DFT results

At the RPBE level, a Ga DB backed by three N atoms near the interface of Si3N4 with the polar faces of Al0.25Ga0.75N (0.6 Å into the Al0.25Ga0.75N from interface 1, the metal face, (0001), of Al0.25Ga0.75N against Si3N4, total charge 0, reaction: Ga-H + H′2 → Ga-H′ + HH′) (remark: one path at one site in one model; the bonds that change differ from those named; not checked against measurements) shows a forward barrier of 1.04 eV, a reverse barrier of 1.04 eV and a reaction energy (final less initial state) of 0.00 eV.
At the HSE level, a regular O atom near the interface of HfO2/SiO2 on Si(001) (2.2 Å into the amorphous SiO2 from interface 4, the lower (001) face of Si against SiO2, total charge +1, reaction: H in a bond of the channel → H on the interface's O) (remark: one path at one site in one model; not checked against measurements) shows a forward barrier of 1.14 eV, a reverse barrier of 1.26 eV and a reaction energy (final less initial state) of -0.12 eV.
At the r²SCAN level, intact In–O bond near the amorphous SiO2/amorphous InGaZnO4 interface (1.8 Å into the amorphous InGaZnO4 from interface 1, total charge 0, reaction: among the atoms of In-O + HF, a step that breaks In-O, In-O, Zn-O, Zn-F, Zn-O and O-H and forms In-O, In-F, Zn-O, Zn-O and O-H) (remark: one path at one site in one model; a more direct path may be much lower; may include a change elsewhere in the stack; not checked against measurements) shows a forward barrier of 1.05 eV and a reverse barrier of 1.13 eV.
According to r²SCAN, nitrogen vacancy (V_N) in the vicinity of the Al2O3/Al0.25Ga0.75N(0001) interface (6.1 Å into the Al0.25Ga0.75N from interface 2, the N face, (000-1), of Al0.25Ga0.75N against Al2O3, total charge +2, reaction: H in the N vacancy → the vacancy + H on a nearby anion) (remark: one path at one site in one model; not checked against measurements) has a forward barrier of 2.24 eV.
According to HSE, a threefold-coordinated Si atom bonded to two Ge and one Si close to the interface between a HfO2/SiO2 bilayer and Si0.75Ge0.25(001) epitaxially strained to Si (0.6 Å into the Si0.75Ge0.25 from interface 4, the lower (001) face of Si0.75Ge0.25 against SiO2, total charge 0, reaction: Si-H → bare Si + H in a nearby bond) (remark: one path at one site in one model; this method missed its lab check) has a forward barrier of 2.56 eV, a reverse barrier of 0.84 eV and a reaction energy (final less initial state) of 1.72 eV.
At the HSE level, an O vacancy near an interface of the Hf0.5Zr0.5O2/SiO2/Si(001) stack (0.1 Å into the amorphous Hf0.5Zr0.5O2 from interface 2, the first interface of SiO2 with Hf0.5Zr0.5O2, total charge 0, reaction: the O vacancy + H2 → 2 H on its cations) (remark: one path at one site in one model; an end point may not be fully relaxed; not checked against measurements) shows a forward barrier of 0.21 eV, a reverse barrier of 1.98 eV and a reaction energy (final less initial state) of -1.77 eV.
At the RPBE level, a Si dangling bond (backed by three O) near the interface of SiO2 on the polar faces of 4H-SiC (4.6 Å into the amorphous SiO2 from interface 1, the Si face, (0001), of 4H-SiC against SiO2, total charge 0, reaction: Si• + H2 → Si-H + H) (remark: one path at one site in one model; the same calculation in HSE06 missed its lab check) shows a forward barrier of 0.57 eV, a reverse barrier of 0.05 eV and a reaction energy (final less initial state) of 0.51 eV.
At the HSE level, an N dangling bond (backed by two Si) near the interface of Si3N4 on the polar faces of GaN (2.7 Å into the amorphous Si3N4 from interface 1, the Ga face, (0001), of GaN against Si3N4, total charge 0, reaction: N-H + H′2 → N-H′ + HH′) (remark: one path at one site in one model; the bonds that change differ from those named; an end point may not be fully relaxed; more than one step, with one saddle converged; the path dips below its start; not checked against measurements) shows a forward barrier of 0.26 eV.
According to r²SCAN, an O vacancy near the interface of Al2O3 on cation-terminated In0.5Ga0.5As(001) (0.1 Å into the In0.5Ga0.5As from interface 1, the upper cation-terminated (001) face of In0.5Ga0.5As against Al2O3, total charge 0, reaction: the O vacancy + H2 → 2 H on its cations) (remark: one path at one site in one model; an end point may not be fully relaxed; not checked against measurements) has a forward barrier of 1.98 eV.
According to RPBE, the O_3≡Si• center near the Si(110)/nitrided SiO2 interface (6.1 Å into the amorphous SiO2 from interface 1, total charge 0, reaction: Si• + H2 → Si-H + H) (remark: one path at one site in one model; the same calculation in HSE06 missed its lab check) has a forward barrier of 0.55 eV, a reverse barrier of 0.02 eV and a reaction energy (final less initial state) of 0.53 eV.
At the HISS level, oxygen vacancy near the a-HfO2/a-In2O3 interface (0.6 Å into the amorphous In2O3 from interface 1, total charge +1, reaction: H in the O vacancy → the vacancy + H on a nearby anion) (remark: one path at one site in one model; an end point may not be fully relaxed; not checked against measurements) shows a forward barrier of 1.40 eV.
At the HSE level, oxygen vacancy near the a-HfO2/a-InGaZnO4 interface (1.0 Å into the amorphous InGaZnO4 from interface 1, total charge 0, reaction: the O vacancy + H2 → 2 H on its cations) (remark: one path at one site in one model; an end point may not be fully relaxed; not checked against measurements) shows a forward barrier of 0.96 eV, a reverse barrier of 0.55 eV and a reaction energy (final less initial state) of 0.42 eV.
According to r²SCAN+rVV10, an unsaturated bond on a Si atom bonded to three O atoms, close to the interface of SiO2 on Si0.75Ge0.25(110) strained to match Si (4.3 Å into the amorphous SiO2 from interface 2, total charge 0, reaction: Si• + H2 → Si-H + H) (remark: one path at one site in one model; the reactants have a lower arrangement; the same calculation in HSE06 missed its lab check) has a forward barrier of 0.23 eV.
At the HISS level, a normally bonded Si-Si pair near the interface between SiO2 and the (001) face of Si0.5Ge0.5 constrained to the Si in-plane lattice parameter (1.6 Å into the Si0.5Ge0.5 from interface 1, total charge 0, reaction: among the atoms of Si-Si + H2O, a step that breaks Si-Si and O-H and forms Si-O, Si-H and Si-O) (remark: one path at one site in one model; a more direct path may be much lower; not checked against measurements) shows a forward barrier of 2.78 eV and a reverse barrier of 2.44 eV.
At the HSE level, an O vacancy near the interface of amorphous Al2O3 on amorphous SiO2 (0.9 Å into the amorphous SiO2 from interface 1, total charge 0, reaction: Si-Si + H2 → Si-H + H-Si) (remark: one path at one site in one model; not checked against measurements) shows a forward barrier of 2.69 eV, a reverse barrier of 1.83 eV and a reaction energy (final less initial state) of 0.86 eV.
At the r²SCAN level, V_O near the a-Al2O3/bixbyite-In2O3(001) interface (1.1 Å into the amorphous Al2O3 from interface 2, total charge +1, reaction: H in the O vacancy → the vacancy + H on a nearby anion) (remark: one path at one site in one model; an end point may not be fully relaxed; more than one step, with one saddle converged; not checked against measurements) shows a forward barrier of 1.73 eV.
At the r²SCAN level, a Ge dangling bond bonded to two O atoms and one Ge atom near the interface between GeO2 and Ge(001) in model 2 (1.1 Å into the amorphous GeO2 from interface 1, total charge 0, reaction: Ge• + H2 → Ge-H + H) (remark: one path at one site in one model; not checked against measurements) shows a forward barrier of 1.33 eV.
According to r²SCAN+rVV10, a dangling bond of Ge3≡Ge• type near the Ge(001)/Al2O3 interface (0.6 Å into the Ge from interface 2, the lower (001) face of Ge against Al2O3, total charge 0, reaction: Ge• + H2 → Ge-H + H) (remark: one path at one site in one model; the released atom ends up bonded, not free; an end point may not be fully relaxed; not checked against measurements) has a forward barrier of 1.39 eV.
At the HISS level, intact Al–O bond near the amorphous Al2O3/amorphous InGaZn4O7 interface (2.9 Å into the amorphous Al2O3 from interface 1, total charge 0, reaction: Al-O + H2O → Al-OH + H-O) (remark: one path at one site in one model; the bonds that change differ from those named; more than one step, with one saddle converged; not checked against measurements) shows a forward barrier of 1.23 eV and a reverse barrier of 0.92 eV.
At the HSE level, intact Al–O bond near the amorphous Al2O3/amorphous In3GaZn2O8 interface (2.8 Å into the amorphous Al2O3 from interface 2, total charge 0, reaction: among the atoms of Al-O + HF, a step that breaks O-Al, Al-O, Al-O and O-H and forms Al-O, Al-O and O-H) (remark: one path at one site in one model; a more direct path may be much lower; more than one step, with one saddle converged; not checked against measurements) shows a forward barrier of 0.53 eV and a reverse barrier of 1.00 eV.
According to r²SCAN, a Si dangling bond (backed by three Si) near the interface of Si2N2O on Si(001) (1.0 Å into the Si from interface 2, total charge 0, reaction: Si-H → bare Si + H in a nearby bond) (remark: one path at one site in one model; the same calculation in HSE06 missed its lab check) has a forward barrier of 2.35 eV, a reverse barrier of 0.53 eV and a reaction energy (final less initial state) of 1.82 eV.
According to r²SCAN, a Si dangling bond (backed by three Si, a centre of the Pb family) near the interface of (001) silicon with a Si4O5N2 overlayer (0.9 Å into the Si from interface 1, total charge 0, reaction: Si-H + HF → Si-F + H2) (remark: one path at one site in one model; the reactants have a lower arrangement; not checked against measurements) has a forward barrier of 1.32 eV and a reaction energy (final less initial state) of -0.64 eV.
According to HISS, a regular O atom near the interface of amorphous Al2O3 on ZnO(11-20) (5.3 Å into the amorphous Al2O3 from interface 1, total charge +1, reaction: O-H → H on another O, sought towards the channel's middle) (remark: one path at one site in one model; not checked against measurements) has a forward barrier of 1.10 eV, a reverse barrier of 1.12 eV and a reaction energy (final less initial state) of -0.02 eV.
According to HSE, a dangling bond of Si3≡Si• type near the Si(001)/Al2O3 interface (0.9 Å into the Si from interface 1, the upper (001) face of Si against Al2O3, total charge 0, reaction: Si• + NH3 → Si-NH2 + H) (remark: one path at one site in one model; the bonds that change differ from those named; the released atom ends up bonded, not free; not checked against measurements) has a forward barrier of 1.91 eV.
At the HSE level, a regular O atom near the interface of amorphous HfO2 on amorphous In3GaZn2O8 (3.9 Å into the amorphous In3GaZn2O8 from interface 2, total charge +1, reaction: O-H → H on another O, sought towards the channel's middle) (remark: one path at one site in one model; not checked against measurements) shows a forward barrier of 0.22 eV.
At the r²SCAN level, a regular Hf-O bond near the interface of amorphous HfO2 on amorphous SiO2 (2.1 Å into the amorphous HfO2 from interface 1, total charge 0, reaction: Hf-O + HF → Hf-F + H-O) (remark: one path at one site in one model; not checked against measurements) shows a forward barrier of 1.13 eV, a reverse barrier of 0.04 eV and a reaction energy (final less initial state) of 1.08 eV.